Computed values

Compound & Space group & Method & Remark & Result \\
\hline
tetragonal MoRuAu & I4mm, No. 107 & PBEsol & doubtful: the cell is unstable against strain in DFT & elastic constant C11 228.7 GPa; elastic constant C12 322.2 GPa; elastic constant C13 178.5 GPa; elastic constant C33 319.6 GPa; elastic constant C44 115.0 GPa \\
hexagonal KCaP & P6̄2m, No. 189 & PBEsol & doubtful: the cell is unstable against strain in DFT & elastic constant C11 23.72 GPa; elastic constant C12 62.25 GPa; elastic constant C13 18.55 GPa; elastic constant C33 62.79 GPa; elastic constant C44 11.68 GPa \\
tetragonal CaPdGeSi₂ & I4mm, No. 107 & PET-OMat-S (machine-learned potential) & - & elastic constant C11 86.16 GPa; elastic constant C12 85.96 GPa; elastic constant C13 66.99 GPa; elastic constant C33 145.5 GPa; elastic constant C44 32.70 GPa \\
CaPd3B & P4mm & SevenNet-l3i5 (machine-learned potential) & - & elastic constant C11 183.9 GPa; elastic constant C12 81.32 GPa; elastic constant C13 121.2 GPa; elastic constant C33 165.8 GPa; elastic constant C44 -7.77 GPa \\
TaNi3 & Pm-3n & PBEsol & doubtful: the cell is unstable against strain in DFT & elastic constant C11 424.1 GPa; elastic constant C12 144.2 GPa; elastic constant C44 -21.00 GPa \\
cubic RhNiCuSn & F4̄3m, No. 216 & PBEsol & doubtful: the cell is unstable against strain in DFT & elastic constant C11 160.2 GPa; elastic constant C12 200.9 GPa; elastic constant C44 92.72 GPa \\
ZnRuAs & P-62m & MACE-MPA-0 (machine-learned potential) & doubtful: the cell is unstable against strain in DFT & elastic constant C11 205.6 GPa; elastic constant C12 138.5 GPa; elastic constant C13 100.0 GPa; elastic constant C33 169.3 GPa; elastic constant C44 -20.66 GPa \\
LaYSbN2 & I4mm & PBEsol & doubtful: the cell is unstable against strain in DFT & elastic constant C11 37.12 GPa; elastic constant C12 144.2 GPa; elastic constant C13 33.54 GPa; elastic constant C33 55.34 GPa; elastic constant C44 5.75 GPa \\
hexagonal ordered Cs₀.₅Na₀.₅LaO₂ & P6̄m2, No. 187 & PBEsol & doubtful: the cell is unstable against strain in DFT & elastic constant C11 149.8 GPa; elastic constant C12 73.45 GPa; elastic constant C13 28.22 GPa; elastic constant C33 105.5 GPa; elastic constant C44 -9.83 GPa \\
Heusler HfPd₂Sn & - & PET-OMat-S (machine-learned potential) & - & elastic constant C11 141.2 GPa; elastic constant C12 143.8 GPa; elastic constant C44 64.97 GPa \\
trigonal Ba₃OTe₂ & P3̄m1, No. 164 & MACE-MPA-0 (machine-learned potential) & doubtful: the cell is unstable against strain in DFT & elastic constant C11 38.71 GPa; elastic constant C12 39.78 GPa; elastic constant C13 22.88 GPa; elastic constant C33 51.49 GPa; elastic constant C44 24.67 GPa \\
rhombohedral Pb₃ZnSe₃Te & R3m, No. 160 & PBEsol & - & elastic constant C11 60.57 GPa; elastic constant C12 59.67 GPa; elastic constant C13 45.36 GPa; elastic constant C33 80.41 GPa; elastic constant C44 25.23 GPa \\
XeBr2 & I4/mmm & LDA & - & elastic constant C11 8.55 GPa; elastic constant C12 10.22 GPa; elastic constant C13 -1.34 GPa; elastic constant C33 68.28 GPa; elastic constant C44 1.72 GPa \\
YCu2GeP & I4mm & PBEsol & doubtful: the cell is unstable against strain in DFT & elastic constant C11 200.1 GPa; elastic constant C12 56.83 GPa; elastic constant C13 94.17 GPa; elastic constant C33 155.4 GPa; elastic constant C44 -83.00 GPa \\
hexagonal LiBrF₂ & P6₃/mmc, No. 194 & PBEsol & doubtful: the cell is unstable against strain in DFT & elastic constant C11 44.48 GPa; elastic constant C12 26.64 GPa; elastic constant C13 20.81 GPa; elastic constant C33 120.8 GPa; elastic constant C44 -27.93 GPa \\
hexagonal Zn₂C & P6₃/mmc, No. 194 & PET-MAD-S 1.6 (machine-learned potential) & - & elastic constant C11 209.7 GPa; elastic constant C12 29.73 GPa; elastic constant C13 53.07 GPa; elastic constant C33 132.7 GPa; elastic constant C44 -6.52 GPa \\